Computed values

## GaP(001)-2×4 mixed-dimer surface, clean, reaction Si2H6(g) → SiH3* + SiH3* (dissociative adsorption; SiH3 goes to the Ga atom and SiH3 to the P atom) at the two atoms of one dimer (bare Ga and bare P), slab area 2.36 nm² per cell
r²SCAN+rVV10 results
TS bond length of the new Si-Ga bond: 2.96 Å
TS bond length of the new Si-P bond: 2.39 Å
Si-Si distance at the transition state (a bond that the reaction breaks): 2.55 Å